PBEsol on r2SCAN geometries run on Cl-passivated 2×1 Si(100) surface with each dimer atom capped by a single Cl, one impact of a neutral 50 eV Ar atom, incident at 55° from the normal, on a line that passes 0.91 Å from Cl 1.9 Å above the top and 1.65 Å from Si 1.2 Å below the top, slab at 0 K (remark: not checked against measurements; a longer run might end differently; one trajectory, not a mean) finished: residual energy change ΔE (relaxed slab and departed species at rest minus unperturbed slab and free projectile) = 4.31 eV
rev-vdW-DF2 run on α-cristobalite SiO2(101) slab bearing 4.9 single silanols (≡Si-OH) per square nanometer of surface, band of the antisymmetric deformation of CH3 bonded to Si (6 modes per cell) at the reacting site before the step O-SiMe3* + MoO2Cl2 → O-MoO2Cl* + SiMe3Cl (earlier: SiMe3(NMe2) binds at O-H and loses NMe2 as HNMe2), 1.6 nm² cell (remark: not checked against measurements) finished: IR intensity per cell with the field normal to the surface = 9.1 km/mol
PW6B95-D3(BJ)//ωB97X-D3(BJ) run on reactant complex of the gas-phase ligand exchange ScCl3 + Si(CH3)3(N(CH3)2) → Sc(N(CH3)2)Cl2 + SiCl(CH3)3, singlet (remark: not checked against measurements) finished: 298 K enthalpy referenced to the isolated reactants = -171.1 kJ/mol
r2SCAN meta-GGA run on a-InGaO (In:Ga = 3:1), O atom (bonded to 4 In at 2.16 to 2.32 Å), defect-free, quenched sample 6 (remark: such values missed their lab check; a learned potential made the glass) finished: C_Q(¹⁷O) = 2.62 MHz, EFG tensor asymmetry = 0.51
HSE06 ΔSCF on r2SCAN+rVV10 geometries run on unfunctionalized (0001) face of hexagonal La2O3, surface O atom (bonded to 4 La; 1.3 Å below the adsorbate-free surface's top heavy atom; one of 2 alike) beside reacted Si2Cl6 (split into Cl4Si2 (on La and O) and 2 × Cl (on La)), coverage 0.83 per nm² (remark: its lab check passed, but had no case like this; other products may be lower; a little less sure, as it converged slowly) finished: binding energy E_b of the oxygen 1s level with respect to the vacuum level of the surface without adsorbates (calibrated to one measured line) = 532.91 eV
harmonic transition-state theory on r2SCAN+rVV10//rev-vdW-DF2 run on CHCHCCH(O)CH2CH2CCH* + O* → CHCHCCH(O)CH2CH2CC* + OH* on Rh(100) (remark: the same calculation in rev-vdW-DF2 missed its lab check on barriers) finished: 200 °C forward rate constant per site at unit coverages, log10(k/s⁻¹) = 0.0, 300 °C forward rate constant per site at unit coverages, log10(k/s⁻¹) = 2.3, 400 °C forward rate constant per site at unit coverages, log10(k/s⁻¹) = 3.9, log10 of the reverse rate coefficient in s⁻¹ per surface site at 300 °C, for unit coverages of the reacting species = 1.4
TASK run on a Ga vacancy near the interface of SiO2 on the polar faces of GaN, 0.6 Å into the GaN from interface 1, the Ga face, (0001), of GaN against SiO2, at a site bonded to 3 N + 1 O (remark: one site in one model; one charge is only metastable; includes a wider rearrangement of the stack; the carrier is trapped on other atoms nearby; the same calculation in HSE06 missed its lab check) finished: +2/+1 trap level above the GaN valence band edge = -0.11 eV
transition-state theory with Eckart tunneling on PW6B95-D3(BJ)//ωB97X-D3(BJ) run on vapor-phase ligand metathesis of SiH2(OCH3)2 with BH3 giving SiH3OCH3 and BH2OCH3 (remark: not checked against measurements; overstated, as the saddle lies below the reactants) finished: log₁₀[k_∞(100 °C)/(cm³ molec⁻¹ s⁻¹)] = -11.3, log₁₀[k_∞(200 °C)/(cm³ molec⁻¹ s⁻¹)] = -11.9, log₁₀[k_∞(300 °C)/(cm³ molec⁻¹ s⁻¹)] = -12.2, log₁₀[k_∞(400 °C)/(cm³ molec⁻¹ s⁻¹)] = -12.4
G0W0@ωB97X-D3(BJ)//ωB97X-D3(BJ) run on gaseous EtNH2, name: ethylamine finished: ionization energy of occupied level 1, counted from the highest, degenerate levels grouped = 9.6 eV, ionization energy of occupied level 2, counted from the highest, degenerate levels grouped = 12.6 eV, ionization energy of occupied level 3, counted from the highest, degenerate levels grouped = 13.2 eV, ionization energy of occupied level 4, counted from the highest, degenerate levels grouped = 14.4 eV, ionization energy of occupied level 5, counted from the highest, degenerate levels grouped = 14.8 eV, ionization energy of occupied level 6, counted from the highest, degenerate levels grouped = 15.4 eV
HSE06 hybrid DFT run on orthorhombic HfO2 (hafnia) (space group Pca21), Si_{Hf}–Si_{Hf} center, charge -1, spin 1/2, about C1 symmetry, nucleus: Si with 3 O at 1.65 to 1.69 Å, part of the defect and with the most spin (remark: this charge is never the stable one; the electron may be partly the host's own; the isotropic part lacks core polarization) finished: ²⁹Si principal hyperfine coupling constant (smallest in magnitude) = -1452 MHz, median-magnitude eigenvalue of A(²⁹Si) = -1453 MHz, ²⁹Si principal hyperfine coupling constant of largest magnitude = -1634 MHz
r2SCAN meta-GGA run on a-GaZnO (Ga:Zn = 1:2), O atom (bonded to 4 Zn; to 5 Zn without the defect; 2.89 Å from the defect) at an O vacancy (charge +2; the missing O was bonded to 1 Ga and 3 Zn; nearest metals Ga at 2.1 Å, Zn at 2.4 Å, Zn at 2.4 Å, Zn at 2.6 Å and Zn at 3.3 Å) (remark: not checked against measurements; a learned potential made the glass; includes a lasting rearrangement of the glass; without the cell's charged background, about 0.2 eV higher per unit of positive charge; with the core hole its sign may differ) finished: initial-state O 1s binding energy relative to the average for oxygen in the defect-free film = 0.03 eV, O 1s binding energy shift in the initial-state approximation, relative to the same atom without the defect = -0.23 eV
PBEsol + non-self-consistent spin-orbit coupling on rescaled r2SCAN geometries run on hexagonal IrAl3 (space group P63/mmc), free-standing [2-1-10] NW (diameter 0.95 nm), 20 atoms per repeat, as Al15Ir5 finished: density of states at the Fermi level = 0.405 states/(eV atom)